Simulation summary

When a neutral missing indium atom (v_In) (6-fold site) in intermetallic Ni₂In₃ (space group P3̄m1, No. 164) (30-atom cell, In-rich growth conditions) is calculated with DFT-r2SCAN (remark: doubtful), the formation energy is 2.01 eV.
When arsenic on the sulfur site (As_S) (site 2 of 3) in Cd₈S₇Se (space group Cmmm, No. 65) (sublattice concentration 1/14) is calculated with DFT-PBEsol (remark: doubtful: the moment doesn't fit the electron count, so bands are partly filled on this k-mesh), the computed gap between filled and empty levels is 0.000 eV.
We ran DFT-r2SCAN on a (112̄0) slab of intermetallic PtNiAl₃ (~8 Å thick) and found that its work function is 4.77 eV.
When zinc-blende AlP (space group F-43m) is calculated with PBE+D3, the computed widest gap near the Fermi level is 1.628 eV and the computed gap between filled and empty levels is 1.628 eV. Experimentally, it has a band gap of 2.45 eV (300 K).
We ran DFT-PBE on Se substituting for S in tetragonal ZrOS (space group P4/nmm) (1 in 8) and found that its substitution energy is 0.56 eV.
We ran DFT-PBE on intermetallic AgAl₃ (space group C2/m, No. 12) and found that its lattice constant a is 18.86 Å, its lattice constant b is 2.881 Å, its lattice constant c is 4.953 Å, its density is 4.674 g/cm³, its mean distance to the nearest neighbour is 2.839 Å and its β of the conventional cell is 94.76 °.
When oxygen on the phosphorus site (O_P) (site 3 of 3) in tantalum niobium phosphide (TaNb₃P₄) (space group C2, No. 5) (sublattice concentration 1/16) is calculated with MACE-MPA-0 (machine-learned potential), the substitution energy is 0.32 eV.
When AlBN₂(112̄0) surface (space group R3m, No. 160) (4.3 Å thick layer) is calculated with DFT (LDA) (remark: doubtful: it includes the strain energy of another functional's geometry), the surface energy is 2.27 J/m2.